CeLaO2Cl2 (No. 99)
functional: r2SCAN+U shifted to the HSE06 gap
photon energy hν at the 1 per micron onset of direct absorption: 4.96 eV
theoretical E_onset − Eg: 1.51 eV
photon energy hν at the 10 per micron onset of direct absorption: 7.03 eV
direct contribution to the absorption coefficient at 589 nm: 0.00 per μm
theoretical maximum power conversion efficiency of a 0.5 μm thick solar cell from direct absorption: 0.0 %

Nb5Ba6S17 (No. 1)
functional: r2SCAN+rVV10
elastic modulus c24: -6.4 GPa
elastic modulus c25: 7.1 GPa
elastic modulus c26: -6.5 GPa
elastic modulus c34: -3.4 GPa
elastic modulus c35: -4.1 GPa
elastic modulus c36: 7.2 GPa